First-principles data

| compound | method | remark | result |
|---|---|---|---|
| Sc2O2S(0001) (P6_3/mmc)/Rb2Se(111) (Fm-3m) | r2SCAN+rVV10 | - | work of separation 0.325 J/m^2; shortest film–substrate distance 2.71 Å; interface dipole Δ 2.02 eV |
| InN(10-10) (P6_3mc)/TaVO5(100) (Pnma) | r2SCAN+rVV10 | - | work of separation 0.468 J/m^2; shortest film–substrate distance 2.17 Å; interface dipole Δ -0.737 eV |
| Fm-3m CoSi2(111) on Pnma IrSi(010) | r2SCAN+rVV10 | - | work of separation 3.39 J/m^2; shortest film–substrate distance 2.26 Å; contact potential difference V_CPD 0.170 eV |
| Sn(100) (I4_1/amd)/ZrSi2(021) (Cmcm) | r2SCAN+rVV10 | - | work of separation 1.28 J/m^2; shortest film–substrate distance 2.66 Å; contact potential difference V_CPD -0.873 eV |
| Pm-3m LaSn3(100) on Fm-3m Au(100), fit 3 | r2SCAN+rVV10 | - | work of separation 2.27 J/m^2; shortest film–substrate distance 2.70 Å; contact potential difference V_CPD -1.74 eV |
| Bi(0001) on Sn-ended CaSnO3(010) (orthorhombic perovskite structure) | r2SCAN+rVV10 | this method failed a lab check: a work of adhesion's change between two substrates | work of separation 0.590 J/m^2; interfacial work of adhesion (bounded above by 2γ of the metal) 0.586 J/m^2; contact angle (CA) 28.0 ° |
| BiOF(001) (P4/nmm)/BaMg2P2(0001) (P-3m1) | r2SCAN+rVV10 | - | work of separation 0.973 J/m^2; shortest film–substrate distance 1.98 Å; interface dipole Δ -0.302 eV |
| MgSb2O6(001) (P4_2/mnm)/Ba4As2O(001) (I4/mmm) | r2SCAN+rVV10 | - | work of separation 1.84 J/m^2; shortest film–substrate distance 2.48 Å; interface dipole Δ 1.64 eV |
| Fm-3m Pt(100) on Fm-3m LiH(100) | r2SCAN+rVV10 | this method failed a lab check: work of separation | work of separation 3.09 J/m^2 |
| Li2AgSb(110) (F-43m)/Si(110) (Fd-3m), fit 3 | r2SCAN+rVV10 | - | work of separation 1.66 J/m^2; shortest film–substrate distance 2.55 Å; interface dipole Δ -0.663 eV |
| InP(110) (F-43m)/WSe2(0001) (P6_3/mmc) | r2SCAN+rVV10 | - | work of separation 0.266 J/m^2; shortest film–substrate distance 3.40 Å; interface dipole Δ 0.104 eV |
| Bi2Te3(0001) (R-3m)/CaTiO3(010) (Pnma) | r2SCAN+rVV10 | - | work of separation 0.354 J/m^2; shortest film–substrate distance 3.29 Å; interface dipole Δ 0.457 eV |